Formula; Symmetry; Case; Method; Remark; Result; experimental value
Pb₂HfZrO₆; P4/mmm; at 6 GPa; DFT (PBEsol); -; "a-axis lattice constant 4.081 Å; unit-cell parameter c 8.165 Å; mass density 9.526 g/cc; mean NN distance 2.205 Å; minimum distance from Zr to its nearest neighbors 2.041 Å; largest Zr–ligand distance in the first coordination shell 2.054 Å"; -
SnO2; P3221; -; PBE+D3(BJ); -; ΔE relative to P6222 -147.8 meV atom⁻¹; -
NaLi5P2; P3m1; -2% biaxial strain in the (0001) plane; DFT (PBEsol); -; strain perpendicular to the (0001) plane 1.145 %; -
sulvanite-type Cu₃NbS₄; P4̄3m; -; DFT (PBE); -; "G_H 24.64 GPa; polycrystalline Young's modulus (Hill) 60.96 GPa; C11 90.78 GPa; C12 12.51 GPa; C44 17.92 GPa"; -
CoNi₃Si₈; Pmmm; -; RPBE; doubtful: it includes the strain energy of another functional's geometry; formation energy -0.3 eV/atom; -
In2SeS; P-6m2; +0.8% biaxial strain in the (0001) plane; PBE+D3(BJ); -; conduction-band effective mass 0.09 m_e; -
1T-SnS₂; -; -1.6% biaxial strain in the (0001) plane; r²SCAN+D3(BJ); -; V/N 23 A^3/atom; -
hexagonal GeSb₄Te₇; -; -; rev-vdW-DF2; doubtful: the gap is so narrow that the bands may be crossed or inverted; theoretical E_g (direct) 0.109 eV; -
NiCuAl₂; Cm; -; LAK; doubtful: it includes the strain energy of another functional's geometry; formation energy -0.4 eV/atom; -
ordered In₀.₂₅Ga₀.₇₅S; P3m1; -; DFT-LDA; -; formation energy -0.8 eV/atom; -
SnZrO3; Pm-3m; -; DFT (PBE); -; theoretical bandgap energy 1.8 eV; -
Fe₅Ni; R3̄m; +1.6% biaxial strain in the (11-20) plane; MACE-MPA-0 (machine-learned potential); -; V/N 14 A^3/atom; -
In₂AlAs₂Sb; I4̄m2; -; PW91; -; wavenumber of the lowest-lying optical phonon at the Brillouin zone centre (negative if imaginary) 42.47 cm-1; -
beta-NaS; -; +3% biaxial strain in the (11-20) plane; DFT (PBEsol); -; conduction-band effective mass 0.43 m_e; -
WO₃; P4̄2₁m; -; DFT (r2SCAN); doubtful: it includes the strain energy of another functional's geometry; formation energy -2.3 eV/atom; WO3 (P21/c): formation enthalpy -201.4 kcal/mol
TaVMoO₈; P1; P1 order with 100% unlike pairs; DFT (PBEsol); -; "hole effective mass m_h* harmonically averaged over directions 1.790 m_e; relative energy vs. Cm ordering 3.867 meV atom⁻¹"; -